Calculated properties

When a neutral vacant Sr site (Va_Sr) in intermetallic SrIn5 (space group P6/mmm, hexagonal) (36-atom host supercell) is calculated with r²SCAN (remark: doubtful), the electronic DOS in a window of about ±0.4 eV centered on the Fermi energy is 0.463 states/eV per atom.

When a neutral Lu interstitial in LuPt2Si2 (space group P4/nmm) (30-atom cell) is calculated with HSE06, the electronic DOS in a window of about ±0.4 eV centered on the Fermi energy is 0.267 states/eV per atom.